| Crystal | Symmetry | System | Theory | Remark | Result |
|---|---|---|---|---|---|
| Pd₇MgTe₂ | Fmmm | - | GAM | - | density of states within about 0.4 eV of the Fermi level 0.470 states/eV per atom |
| MoZnF₆ | R3̄ | - | HSE06 | - | net moment 0.25 μB/atom |
| Pd₆TaCa | P4/mmm | substitutional Cu impurity at the Pd site (next to 4 Ca and 8 Pd), 1 in 24 | PBEsol | doubtful | density of states within about 0.4 eV of the Fermi level 0.228 states/eV per atom |
| NiRh₃Ca₂ | R3̄m | - | HSE12 | - | density of states within about 0.4 eV of the Fermi level 0.493 states/eV per atom |
| K₂MnF₅ (potassium pentafluoromanganate(III)) | P4/mmm | - | B3PW91 | not the ground state | largest spin moment on one atom 3.743 μB |
| AuYBa₂O₆ | Fm3̄m | neutral vacancy on the Y sublattice, 40-atom cell | PBEsol | - | net spin moment of the cell 3 μB; largest spin moment on one atom 0.300 μB |
| Al₄CuIr₂ | R3̄m | - | MACE-MPA-0 (machine-learned potential) | - | elastic constant C44 39.47 GPa; Poisson's ratio (Hill average) 0.347; longitudinal speed of sound in a polycrystal 5.180 km/s; transverse speed of sound in a polycrystal 2.505 km/s; elastic Debye temperature 340.8 K |
| MoO₂Cl₂ (dichlorodioxomolybdenum(VI)) | - | substitutional F impurity at the O site (site 2 of 2) in a sheet, 1 in 8 | HSE06 | - | electron affinity 5.57 eV |
| PtCoNb₂ | P4/mmm | neutral Co-on-Pt antisite, 32-atom cell, from the pure elements | TM | doubtful: it includes the strain energy of another functional's geometry | defect formation energy 1.29 eV |
| Ge₃SiC₄ | P6̄m2 | neutral Si-on-Ge antisite (site 2 of 2), 32-atom cell | r2SCAN+D3(BJ) | - | mean outward shift of the defect site's first shell of neighbours -0.047 Å; largest shift of a host atom 0.048 Å |
| Sc2InS | R3m | (11-20) surface, 3.5 Å film | HSE06 | - | work function 3.30 eV |
| NbPdGa | I4mm | (110) surface, 10.2 Å film | TM | doubtful: it includes the strain energy of another functional's geometry | surface energy 2.18 J/m2 |
| Ni₂PtPdHf₄Si₄ | Pm | - | HISS | - | volume 17.1 Å³/atom |
| CuNi₈ | I4/mmm | - | MEAM (force field) | - | volume 11.0 Å³/atom |
| Zr3TaC2N2 | R-3m | neutral C vacancy, 32-atom cell | r2SCAN+SOC | - | density of states within about 0.4 eV of the Fermi level 0.290 states/eV per atom |
| RhSrAs | P6₃/mmc | - | r²SCAN | - | energy of formation -0.93 eV/atom |